cubic Ag3Pd [Pm-3m], on the lattice of Ag3Cu by HSE (remark: without LO-TO splitting) -> maximum zone-center phonon frequency (no LO-TO splitting) 187 cm^-1
GePb2Te3 [P-3m1], at 6 GPa by PET-OMAD-S (machine-learned potential) (remark: without LO-TO splitting) -> maximum zone-center phonon frequency (no LO-TO splitting) 163 cm^-1
BaBiO2I [I4mm] by GGA-PBEsol (remark: without LO-TO splitting) -> maximum zone-center phonon frequency (no LO-TO splitting) 392 cm^-1
orthorhombic Ni2PdSn [Cmcm] by MACE-MPA-0 (machine-learned potential) (remark: without LO-TO splitting) -> maximum zone-center phonon frequency (no LO-TO splitting) 217 cm^-1
tetragonal La2Rh4NiPdB2 [I4/mmm], +1.5% uniaxial strain along [001] by r²SCAN (remark: without LO-TO splitting) -> maximum zone-center phonon frequency (no LO-TO splitting) 589 cm^-1
tetragonal ZrVGe [P4/nmm] by r²SCAN (remark: without LO-TO splitting) -> maximum zone-center phonon frequency (no LO-TO splitting) 313 cm^-1
tetragonal PdFeOTe [P4/nmm], -1% uniaxial strain along [110] by GGA-PBEsol (remark: without LO-TO splitting) -> maximum zone-center phonon frequency (no LO-TO splitting) 575 cm^-1
tetragonal TaMo8 [I4/mmm], +1.5% shear strain between [001] and [100] by EAM (force field) (remark: without LO-TO splitting) -> maximum zone-center phonon frequency (no LO-TO splitting) 252 cm^-1